TiNi4Al5 (110) (P4/mmm, No. 123), 8.0 Å thick layer
functional: HSE12s
density of states within about 0.2 eV of the Fermi level: 0.366 states/eV per atom